DFT results

aqueous [Rh(C2H3O2)(H2O)5]²⁺, octahedral, singlet, ligand bound by 1 carboxyl O; ligand, in any protonation state: acetate
functional: B3LYP-D4/C-PCM with no outer waters
bond distance between the rhodium centre and the carboxyl O donor atom: 1.996 Å
shortest Rh–O(water) distance: 2.030 Å
longest Rh–O(aqua) distance: 2.086 Å